When tricarbonyl(cycloheptatriene)molybdenum adsorbed on a full inhibitor layer of 3-hexyne (bound by hexyne → C6H9* + ½ H2; 2.8 per nm²), less one molecule per cell, on clean TiN(100) surface (supercell area of 1.78 nm²) is calculated with rev-vdW-DF2//r²SCAN+rVV10 (remark: not checked against measurements; its electronic state is in doubt), the molecular ΔE$_{ads}$ (negative for binding) is -0.91 eV.
When the reaction MoO2Cl2 → MoO2Cl* + Cl* at a full inhibitor layer of (dimethylamino)trimethylsilane (bound by SiMe3(NMe2) → SiC3H9* + C2H6N*; 1.1 per nm²), less one molecule per cell, on Mo(110) + (2×1)-O(3-fold hollow) at θ = 1/2 (supercell area of 1.82 nm²) is calculated with r²SCAN+rVV10 (remark: an unconfirmed saddle), the reacting Mo-Cl distance at the transition state (shorter of two) is 2.55 angstrom, the longer of the two Mo-Cl distances involved in the reaction at the transition state is 2.60 angstrom and the interatomic distance of the reacting Mo–Mo pair in the TS geometry is 2.86 angstrom.
We ran transition-state theory on rev-vdW-DF2//r²SCAN+rVV10 on (cyclopentadienyl)tris(dimethylamido)zirconium adsorbed on a full inhibitor layer of (dimethylamino)trimethylsilane (bound by SiMe3(NMe2) + H* → SiC3H9* + C2H7N; 2.5 per nm²), less one molecule per cell, on amorphous HfO2 with 6.7 OH per nm² (1.19 nm² cell, gas at 10 Pa) (remark: not checked against measurements; one patch of a glass that a learned potential made; with estimated vibrations) and found that its log₁₀ of the equilibrium fractional surface coverage of the undissociated molecule at 250 °C, reactions excluded is -6.4.
We ran RPBE//r²SCAN+rVV10 on the reaction Ru(acac)2(CO)2 → Ru(acac)(CO)2* + acac* (Ru(acac)2(CO)2 = bis(acetylacetonato)dicarbonylruthenium) on bare Cu(111) (1.48 nm² cell) (remark: r2SCAN+rVV10 missed its lab check on barriers; a higher saddle may lie on the way; the adsorbed molecule has a nearly broken bond) and found that its activation barrier from the adsorbed state is 0.26 eV.
We ran transition-state theory on optB88-vdW//r²SCAN+rVV10 on bis(ethylcyclopentadienyl)manganese adsorbed on clean ruthenium (0001) surface (1.01 nm² supercell, gas pressure 10 Pa) (remark: not checked against measurements; crowded by its periodic images; the adsorbed molecule has a nearly broken bond; the gas's spin state is unsure) and found that its log₁₀ of the equilibrium fractional surface coverage of the undissociated molecule at 250 °C, reactions excluded is 0.0.
When H2 adsorbed on β-Si3N4(0001) with 6.0 OH and 6.0 NH per nm², carrying the product of O-H* + RuCp2 → O-Ru(C5H5)* + CpH (supercell area of 1.50 nm²) is calculated with rev-vdW-DF2//r²SCAN+rVV10 (remark: not checked against measurements; the slab has a lower form), the molecular ΔE$_{ads}$ (negative for binding) is -0.50 eV.
We ran ωB97M-V//r²SCAN+rVV10 on the reaction Cl* + Hf(NEtMe)4 → NEtMe* + HfCl(NEtMe)3 (Hf(NEtMe)4 = tetrakis(ethylmethylamido)hafnium) on α-cristobalite SiO$_{2}$(101) surface with 4.9 Cl atoms per nm² (supercell area of 1.63 nm²) (remark: not checked against measurements; the gaseous product is hardly bound there) and found that its reaction energy before product desorption, relative to the separated reactants is -0.72 eV.
When the reaction [C2H5O]* + HfI4 → I* + [C2H5O]HfI3 at a full inhibitor layer of ethanol (bound by EtOH → C2H5O* + ½ H2; 6.7 per nm²) on clean tungsten (110) surface (1.48 nm² supercell, gas pressure 10 Pa) is calculated with transition-state theory on optB88-vdW//r²SCAN+rVV10 (remark: not checked against measurements; a lower path may exist; from a constrained structure, not a true saddle; the top may be a constrained point on the way into the layer; with estimated vibrations), the Arrhenius activation energy of the reaction from the adsorbed state at 250 °C is 1.20 eV, the log10 k$_{fwd}$ (k$_{fwd}$ in s⁻¹, adsorbed reactant) at 250 °C is 0.5, the log10 of the reverse rate constant in s⁻¹ at 250 °C is 0.5 and the log10 of the reaction probability at 250 °C is -11.1.
When the reaction O-[C6H11]* + Ru(EtCp)2 → O-Ru(EtCp)* + [C6H11]EtCp* (Ru(EtCp)2 = bis(ethylcyclopentadienyl)ruthenium) at a full inhibitor layer of 3-hexyne (bound by hexyne + H* → C6H11*; 2.8 per nm²), less one molecule per cell, on wurtzite-type CoO(0001) surface with a bridging OH coverage of 5.7 nm⁻² (model of the native oxide of Co) (supercell area of 1.40 nm²) is calculated with rev-vdW-DF2//r²SCAN+rVV10 (remark: not checked against measurements; a higher saddle may lie on the way; an unconfirmed saddle; this method nearly closes the oxide's gap), the transition-state level, with the zero of energy at the separated reactants is 2.26 eV and the activation barrier from the adsorbed state is 3.08 eV.
We ran transition-state theory on optB88-vdW//r²SCAN+rVV10 on the reaction Mo(PhEt)2 → Mo(PhEt)* + PhEt (Mo(PhEt)2 = bis(ethylbenzene)molybdenum) on H-terminated 4H-SiC(0001) (one H per surface Si atom) (0.98 nm² supercell, gas pressure 10 Pa) (remark: r2SCAN+rVV10 missed its lab check on sticking probabilities; a lower path may exist; a structure isn't fully relaxed; crowded by its periodic images; on the hexagonally stacked one of this polytype's two terraces) and found that its log10(r$_{net}$ / s⁻¹) per site at 150 °C, competing reactions neglected is -15.1, its log10(r$_{net}$ / s⁻¹) per site at 250 °C, competing reactions neglected is -12.4, its log10(r$_{net}$ / s⁻¹) per site at 350 °C, competing reactions neglected is -10.5 and its log10(r$_{net}$ / s⁻¹) per site at 450 °C, competing reactions neglected is -9.1.
We ran transition-state theory on r²SCAN+rVV10 on H2 adsorbed on disordered RuO2 layer on Ru(0001), with 3.8 OH per nm² (a model of ruthenium's native oxide), carrying the product of O-H* + Ru(tmm)(CO)3 → O-Ru(CO)3(tmm·H)* (1.57 nm² supercell, gas pressure 10 Pa) (remark: not checked against measurements; one patch of a glass that a learned potential made; the reference surface relaxed to a lower form) and found that its log₁₀ of the equilibrium fractional surface coverage of the undissociated molecule at 250 °C, reactions excluded is -8.0.
When the reaction O-[C6H11]* + HfCl4 → O-HfCl3* + [C6H11]Cl at a full inhibitor layer of 3-hexyne (bound by hexyne + H* → C6H11*; 2.7 per nm²), less one molecule per cell, on amorphous WO$_{3}$ slab with a surface OH density of 4.1 per nm², modeling the native oxide on tungsten (1.46 nm² supercell, gas pressure 10 Pa) is calculated with transition-state theory on rev-vdW-DF2//r²SCAN+rVV10 (remark: not checked against measurements; from a constrained structure, not a true saddle; its electronic state is in doubt; one patch of a glass that a learned potential made; other bonds change too; with estimated vibrations), the log10 k$_{fwd}$ (k$_{fwd}$ in s⁻¹, adsorbed reactant) at 250 °C is -12.3.
We ran transition-state theory on optB88-vdW//r²SCAN+rVV10 on the reaction O-H* + RuO4 → O-RuO3(OH)* on amorphous InGaZnO4 with 6.9 OH per nm² (1.16 nm² cell, gas at 10 Pa) (remark: r2SCAN+rVV10 missed its lab check on sticking probabilities; its electronic state is in doubt; one patch of a glass that a learned potential made; the slab has a lower form; with estimated vibrations) and found that its log10 k$_{fwd}$ (k$_{fwd}$ in s⁻¹, adsorbed reactant) at 250 °C is 2.4.
We ran HSE06-D3(BJ)//r²SCAN+rVV10 on the reaction Mo(PhEt)(PhEt·H)* + H2 → MoH(PhEt)* + PhEt·H2 on amorphous Ta$_{2}$O$_{5}$ at 4.7 OH·nm⁻² bearing the O-Mo(PhEt)(PhEt·H)* species left when Mo(PhEt)2 reacts with O-H* and the H goes onto one ethylbenzene ring (supercell area of 1.27 nm²) (remark: not checked against measurements; a lower path may exist; a structure isn't fully relaxed; includes a rearrangement of the surface; its electronic state is in doubt; one patch of a glass that a learned potential made; the precursor's own reaction is doubtful; the reference surface isn't in its lowest form; the saddle may be that of another motion; the slab has a lower form; the surface rearranged as it relaxed) and found that its activation barrier from the adsorbed state is 1.17 eV.